Computed values

## gaseous HfCpCl3, name: trichloro(cyclopentadienyl)hafnium
binary-encounter-Bethe (BEB) theory on G0W0 levels//ωB97X-D3(BJ) results
remark: not checked against measurements
maximum total electron-impact ionization cross section: 25.7 Å²
electron impact energy at maximum σ_ion: 70 eV

## beta-gallium oxide [C2/m], Zn–Si defect pair (Zn_Ga–Si_Ga), charge 0, on the Ga site with 4 O at 1.84 to 1.87 Å, atom: Zn with 4 O at 1.90 to 1.99 Å, part of the defect
r2SCAN ΔSCF results
remark: such values missed their lab check, which had only other elements
Zn 2p binding energy minus that of zinc substituting for gallium in charge state -1: 0.59 eV
initial-state contribution to the Zn 2p core-level shift relative to substitutional Zn on the Ga site in charge state -1: 0.87 eV
final-state contribution to the Zn 2p core-level shift relative to Zn on the Ga site in charge state -1: -0.28 eV

## interstitial oxygen in amorphous indium gallium zinc oxide (In:Ga:Zn = 1:1:2)
HISS results
remark: a learned potential made the glass; not checked against measurements; it may sooner change its charge at some sites; a lower hop is often missed
standard deviation over sites of the lowest single-hop barrier (charge -2, the spare oxide ion moves on): 0.39 eV

## dimerized Ge(100)-(2×1) with one terminal Ge-Br bond per dimer atom, etch step Br2(g) → Br (on a further Ge) + Br (on the site's neighbour Ge and the site's own Ge), with the surface's Ge-Ge (the named bond) parted (the first reaction of Br2 near the Ge-Ge back bond of (*Ge)2(*GeBr)GeBr), periodic slab with a lateral area of 1.28 nm²
HSE06-D3(BJ)//r2SCAN+rVV10 results
remark: not checked against measurements
E_ads of the reactant (negative if bound): -0.30 eV
relative energy of the product (separated reactants = 0): -0.33 eV

## InGaZnO4 [P2/m], Mg on Zn's site next to Zn on Ga's site, with its cations ordered, net spin 1 μB at charge 0 and 0 μB at charge -1
DFT-HSE06 results
remark: such values missed their lab check
effective phonon energy ħΩ in charge state 0, along the 0/-1 configuration coordinate: 27 meV
E_rel (q = -1, from the q = 0 geometry): 1.08 eV
Huang–Rhys factor in charge state -1, starting from the geometry of charge state 0: 29
effective phonon energy ħΩ in charge state -1, along the 0/-1 configuration coordinate: 33 meV
spectral width of the emission at T = 0 K (e⁻ capture, initial q = 0): 0.51 eV

## gallium arsenide (GaAs), Ga–B defect pair (Ga_As–B_Ga), charge +1, spin 1/2, about Cs symmetry, nucleus: As with 4 Ga at 2.44 to 2.47 Å, 4.04 Å from the atom with the most spin, mean of 2 alike
DFT-HSE06 results
remark: probably depends on the cell's size; the isotropic part lacks core polarization; in a test radical the isotropic part was over 25% off the all-electron value
⁷⁵As isotropic hfcc: 41.8 MHz
axial hyperfine interaction parameter b for ⁷⁵As (where A∥ = a + 2b): 26.2 MHz

## extra rhodium atom in a bond-switched, ordinary-density glassy SiO₂ model, defect charge 0, ensemble average over cells
DFT-r2SCAN results
remark: the glass is a bond-switching model
atoms-in-molecules charge of Rh in the pre-migration state: 0.02 e
M_tot (initial state of migration): 1 μ_B
minimum Rh–neighbour separation at the beginning of the migration path: 1.99 Å
strain energy of the glass in the initial state of migration: 3.19 eV

## amorphous oxide of Ga and Zn in the atomic ratio 5:1, O atom (bonded to 2 Ga and 1 Zn at 1.82 to 2.08 Å), defect-free, melt-quenched sample 7
DFT-r2SCAN results
remark: such values missed their lab check; a learned potential made the glass
¹⁷O quadrupolar coupling constant C_Q: 5.94 MHz
asymmetry ηQ of the quadrupole coupling tensor: 0.30

## hydroxylated m-HfO₂(1̄11) (2.3 terminal OH and 2.3 μ-OH per nm²), band of the bend of OH bonded to two Hf (the lower in wavenumber of 2 such; 3 modes per cell) at the reacting site before the step O-H* + TiCl4 → O-TiCl3* + HCl, lateral cell size 1.3 nm²
DFT-PBEsol results
remark: not checked against measurements; rough, from few k-points
IIR per cell (in-plane, x + y): 400 km/mol

## Al(CH₃)₂ClF* → Al(CH₃)ClF* + CH₃* step on Al-terminated D0₂₃ ZrAl₃(110)
optB88-vdW//rev-vdW-DF2 results
remark: this method puts whole depositions too far uphill
reaction energy with each species adsorbed separately: -0.09 eV

## SiH₂CH₃ adsorbed on the N(CH₃)₂-precovered Si-terminated TaSi₂(101̄2) surface (3.9 N(CH₃)₂/nm²), simulation cell of 1.53 nm² in the surface plane
optB88-vdW//rev-vdW-DF2 results
remark: the same calculation in rev-vdW-DF2 missed its lab check on clean surfaces; the surface itself rearranges
ΔE_form with CH₄, SiH₄ and H₂ gases as the energy reference: -0.41 eV
adsorption energy penalty vs. the clean surface (positive = weaker binding): 0.21 eV

## Ga on As's site near the interface of Al2O3 on In0.5Ga0.5As(110), 0.7 Å into the In0.5Ga0.5As from interface 1, the upper (110) face of In0.5Ga0.5As against Al2O3, at a site bonded to 1 Al + 2 Ga + 1 In
TASK results
remark: one site in one model; shallow levels aren't counted
charge state stable throughout the band gap of In₀.₅Ga₀.₅As: 0.00 e